PET-OMat-S (machine-learned potential) run on Ti6Ga2C (space group Fm-3m) finished: formation enthalpy = -0.48 eV atom⁻¹
SevenNet-l3i5 (machine-learned potential) run on IrPd3Ge4 (space group Pm) finished: lowest q = 0 optical phonon frequency ν_opt (minus sign if imaginary) = 64.36 cm⁻¹
PET-OMat-S+D3(BJ) (machine-learned potential) run on C2H8N4O3 (space group P2_1/c) finished: lowest q = 0 optical phonon frequency ν_opt (minus sign if imaginary) = 63.09 cm⁻¹
MS-B86bl run on Hf2ZrO (space group Cc) finished: DOS within ~0.2 eV of EF = 0.329 states/eV per atom
r²SCAN run on RbAuF6 (space group R-3) finished: hole effective mass (harmonic mean over directions) = 4.536 mₑ
LDA run on Mg2GaAl2 (space group P2/m) finished: formation enthalpy = -0.03 eV atom⁻¹
PBEsol run on Sc2V2AsP3O16 (space group Cm), ISPIN = 1 finished: mean atomic volume = 11.2 Å3/atom
SCAN run on SnSi6CGe6 (space group Cm) (remark: doubtful: it includes the strain energy of another functional's geometry) finished: formation enthalpy = 0.17 eV atom⁻¹
r²SCAN+rVV10 run on Ta5Mo2 (space group C2/m) finished: mean atomic volume = 17.1 Å3/atom
r²SCAN run on Pd5Ni4 (space group I4/mmm) finished: DOS within ~0.2 eV of EF = 1.186 states/eV per atom, spin polarisation in the vicinity of the Fermi level = -78.73 %, max. atomic spin moment ms = 0.952 μ_B
PBEsol run on YSc2InN4 (space group P2/m) finished: mean atomic volume = 12.3 Å3/atom
OFR2 run on CsSbN2 (space group Fd-3m) finished: mean atomic volume = 22.2 Å3/atom